| Compound | Space group | System | Functional | Remark | Calculated band gap [eV] | measured |
|---|---|---|---|---|---|---|
| BrCsF | #139 | -1.5% (001) biaxial strain | HSE06@PBE | - | 3.77 | - |
| Mo2Al2Cu | I4mm | - | DFT (r2SCAN) | - | 0.00 | - |
| BiCs2F6Na | #123 | - | DFT (PBEsol) | - | 3.16 | - |
| CaS2Se2Sn3 | #123 | - | HSEsol | - | 0.00 | - |
| 2H-SnS2 | P-3m1 | - | GW (G₀W₀@LDA) | - | 2.13 | band gap 2.22 eV (hexagonal, 300 K) |
| NaCl-type rubidium bromide | - | +1% (001) biaxial strain | PBE0@PBE | - | 6.20 | unstrained RbBr (rock salt, Fm-3m): band gap 7.2 eV (mostly low-temperature values) |
| SnZnS2 | R-3m | - | hybrid DFT (HSE06) | - | 1.66 | - |
| GeIn2O7Si | #8 | +1.5% (100) biaxial strain | GW (G₀W₀@PBE) | - | 3.83 | - |
| LiTaO3 | R-3c | -1% uniaxial strain along [0001] | HSE06@PBE | doubtful: the step to a band edge, which was taken from another method's bands, may not hold here | 5.17 | unstrained LiTaO3 (R3c): band gap 4.7 eV |
| B2C2CoSc3 | #44 | +0.5% (010) biaxial strain | DFT-LDA | - | 0.00 | - |
| hexagonal La2O3 | P-3m1 | - | GW (G₀W₀@PBE) | - | 5.16 | band gap 5.5 eV |
| Ge3NiPt2Ti3 | #119 | +2.4% (001) biaxial strain | AM05 | - | 0.66 | - |